First-principles data

| crystal | case | functional | remark | energy of substitution [eV] |
|---|---|---|---|---|
| alpha-SnO | substitutional gallium on the tin site (Ga_Sn), -0.75% (001) epitaxial strain, dopant fraction 1/16 | DFT (r2SCAN) | doubtful: it includes the strain energy of another functional's geometry | 0.48 |